Ba2Ca2SbTe2Cl (space group No. 139) by HISS+SOC (remark: doubtful: it includes the strain energy of another functional's geometry) → energy relative to the composition-weighted average of Ba4SbTe2Cl and Ca4SbTe2Cl in their I4/mmm forms 48.15 meV per atom